compound	symmetry	system	functional	electron affinity (EA) [eV]
W2SeS3	P-6m2	(0001) surface, ending in S over W, S and Se, from the bulk band edges	hybrid DFT (HSE06)	3.99